bare W(100), one impact of a neutral 8 eV He atom, incident along the normal, on a line that passes 1.16 Å from W at the top and 1.63 Å from W at the top, slab at 0 K | r²SCAN molecular dynamics (remark: one trajectory, not a mean) | kinetic energy of the remaining atoms at the end of the simulation (109 fs) 0.20 eV | net potential energy gained by the end of the 109 fs simulation 0.64 eV | cumulative energy removed by heat-bath damping at the end of the run (t = 109 fs) 0.04 eV
Cl-terminated Si(100)-(2×1) (one Cl per dimer atom), one impact of a neutral 50 eV Ar atom, incident at 55° from the normal, on a line that passes 1.76 Å from Cl 1.9 Å above the top and 0.50 Å from Cl 1.9 Å above the top, slab at 0 K | r²SCAN molecular dynamics (remark: one trajectory, not a mean) | kinetic energy of the remaining atoms at the end of the simulation (427 fs) 9.88 eV | net potential energy gained by the end of the 427 fs simulation 16.75 eV | cumulative energy removed by heat-bath damping at the end of the run (t = 427 fs) 15.66 eV
clean (111)-oriented platinum surface, one impact of a neutral 4 eV Xe atom, θ_i = 45° from the normal, impact parameters b_1 = 1.71 Å and b_2 = 0.47 Å (both top-layer Pt), T_s = 0 K | r²SCAN molecular dynamics (remark: one trajectory, not a mean) | kinetic energy of the remaining atoms at the end of the simulation (496 fs) 0.41 eV | net potential energy gained by the end of the 496 fs simulation 0.56 eV | cumulative energy removed by heat-bath damping at the end of the run (t = 496 fs) 0.36 eV